Calculated properties

When Cd2CuO3 (Immm) is calculated with r2SCAN, the net magnetic moment μ is 0.00 μB per atom. We ran PBE on I (elemental iodine) (Immm) and found that its calculated density is 4.11 g cm⁻³, its energy relative to the most stable decomposition products is 74 meV atom⁻¹, its cohesive energy of the solid is 1.24 eV atom⁻¹ and its D(E_F) is 0.65 per eV per atom. As measured, I (Cmce) has a cohesive energy of 1.11 eV per atom (298 K). As measured, I2 (rhombic, Cmce) has a density of 4.93 g/cm³. We ran r2SCAN on AcF6Rb3 (P21/c) and found that its formation energy from the elements is -3.50 eV atom⁻¹. We ran r2SCAN+rVV10 on BaCl3Na (Cmcm) and found that its formation energy from the elements is -2.64 eV atom⁻¹.